DFT results

Compound & Case & Method & Remark & Transition-state energy relative to the separated reactants [eV] & Activation barrier from the adsorbed state [eV] & ΔE‡ shift of the TS level by the inhibitor (inhibited − uninhibited, best site on each) [eV] \\
\hline
amorphous SiO2 with 4.1 OH per nm² & reaction O-H* + HfCp(NMe2)3 → O-Hf(C5H5)(NMe2)2* + HNMe2 (HfCp(NMe2)3 = (cyclopentadienyl)tris(dimethylamido)hafnium) at a full inhibitor layer of butylphosphonic acid (bound by BuPO3H2 + OH* → PC4H10O3* + H2O; 3.4 per nm²), 1.45 nm² cell & ωB97M-V//r2SCAN+rVV10 & not checked against measurements; from a constrained structure, not a true saddle; one patch of a glass that a learned potential made; the slab has a lower form; the true top may be higher & 0.99 & 1.94 & 2.71 \\